[a mean-field microkinetic model on optB88-vdW//rev-vdW-DF2 (worse than guessing on published processes)] thermal ALD of RuAl on Al-terminated RuAl(100) from Ru(acac)2(CO)2, then Al(C2H5)3, doses: 10 Pa for 2 s then 100 Pa for 10 s, with 5 s purges, acac: acetylacetonate (remark: this model missed its lab check; the precursor already loosens a ligand as it lands; the model has no sink for the precursor's carbon, so any that stays limits growth; no growth of RuAl, with solid Al2O3 favoured; that may be false, as this functional puts deposition too far uphill; the co-reactant alone keeps depositing its own metal): net Al growth per cycle (300 °C) = 0.021 atoms/nm², net Ru growth per cycle (300 °C) = 0.00 atoms/nm²